DFT results

compound, symmetry, system, theory, remark, average electron effective mass [mₑ], experiment
BaSrTi2O6, P4/mmm, -, DFT-PBEsol, -, 0.56, -
monoclinic ordered W₀.₅Mo₀.₅S₀.₂₅Te₁.₇₅, Pm, [100] axis strained uniaxially by +2%, DFT-r2SCAN, -, 0.65, -
β-Si₃N₄, -, shear strain of +4.5% between the [1-100] and [11-20] directions, GFN1-xTB (tight binding), -, 1.31, "Si3N4 (amorphous): electron mass = 0.5 m_e (film, approximate value)"
rhombohedral AlLuLaScO₆, R3, cell parameters taken from ScLaBiAlO₆, DFT (LDA), doubtful, 1.38, -